## (3 NH2 + 1 NH3) per 4 top Al atoms on AlN(0001), reaction N-H* + HfCl4 → N-HfCl3* + HCl, 1.00 nm² cell, gas at 10 Pa
transition-state theory on optB88-vdW//r2SCAN+rVV10 results
remark: r2SCAN+rVV10 missed its lab check on sticking probabilities; the polar slab has an unscreened field
activation energy of the reaction from the adsorbed state, from the local Arrhenius slope at 250 °C: 0.84 eV
log10 of the forward rate constant from the adsorbed state (s⁻¹) at 250 °C: 5.2
log10 of the backward rate constant (s⁻¹) at 250 °C: 5.6
log10 of the reactive sticking probability at 250 °C: -0.3

## SiF4 on am-SiO2 with a surface OH concentration of 4.1×10¹⁴ cm⁻², coverage 0.69 per nm², intact
r2SCAN+rVV10 results
remark: one small patch, and a learned potential made the glass; the surface is metastable, as it has a lower form
deformation energy of the surface: 0.01 eV
energy cost of distorting the adsorbate from its free geometry to its adsorbed geometry: 0.02 eV
interaction energy between the deformed adsorbate and the deformed surface: -0.56 eV
non-local dispersion part of the adsorption energy: -0.25 eV
zero-point vibrational energy difference upon adsorption: 0.02 eV
highest harmonic wavenumber of the adsorbate: 1028 cm⁻¹

## amorphous phase of InGaZnO4 (270 K/ps quench), Ga atom (bonded to 4 O; 3.24 Å from the defect) at an O vacancy holding two H (charge +2; as one H on metal and a hydroxyl; the missing O was bonded to 2 In and 2 Ga; nearest metals Ga at 1.8 Å, In at 2.0 Å, Ga at 2.4 Å, In at 2.6 Å and In at 3.7 Å)
r2SCAN meta-GGA results
remark: such values missed their lab check; a learned potential made the glass
nuclear quadrupole coupling constant C_Q of ⁷¹Ga: -11.3 MHz
EFG tensor asymmetry: 0.83

## reaction Mo(N(CH3)2)2* + H* → Mo(N(CH3)2)* + HN(CH3)2* on Mo(321)
rev-vdW-DF2 results
remark: the saddle is only one stage's, and another may be higher; DFT didn't follow the whole path
molybdenum-nitrogen distance in the activated complex (bond being broken): 2.23 angstrom
r(N···H) of the newly forming bond in the transition structure: 1.31 angstrom
modulus of the imaginary harmonic frequency of the transition structure on a rigid slab: 1155 cm⁻¹
Bader charge on the adsorbate in the transition state (net): -0.41 e
zero-point energy correction to the forward activation energy: 0.01 eV